DFT results

hexagonal TaPdCu (P6̄m2, No. 187) / DFT (r2SCAN) / Vzz(Ta): 2.51 ×10²¹ V/m² / EFG asymmetry (Ta): 0.00 / magnitude of CQ(Ta): 192 MHz / Ta NQR frequency ν_NQR (highest line): 41.2 MHz / Vzz(Pd): 2.17 ×10²¹ V/m² / EFG asymmetry (Pd): 0.00